| crystal | system | theory | remark | infrared intensity I_⊥ (per cell, field perpendicular to the surface plane) [km/mol] |
|---|---|---|---|---|
| α-cristobalite SiO2(101) with a trimethylsiloxy grafting density of 2.4 nm⁻² and 2.4 OH groups per nm² | band of the antisymmetric Si-O stretch of O bonded to two Si (one mode per cell) at the reacting site after the step O-H* + SiMe3(NMe2) → O-SiMe3* + HNMe2, supercell cross-section 1.6 nm² | rev-vdW-DF2 | not checked against measurements; one of several forms of this termination; the product may have lower forms | 150 |